Simulation summary

r²SCAN+rVV10 predicts that a freestanding (111)-oriented ZrO<sub>2</sub> thin film 6 cation layers thick, cut from the ferroelectric orthorhombic Pca2_1 phase (c polar, 92 Å² 1×2 cell, 2 × (OH⁻ on the P+ surface, H⁺ on the P− surface), 2 Al replacing Zr in the outermost cation layer at P−, 1 oxygen vacancy per cell) (remark: this method missed its lab check; includes a lasting rearrangement of the host) has a dopant segregation energy referenced to the central layers of the film (negative values favour segregation) of -1.133 eV per Al.